HSE06@PBE predicts that Ga₂SeS (No. 187) (uniaxial ε_[1-100] = +2%, ε_⊥ = 0) has a calculated minimum direct band gap of 1.591 eV.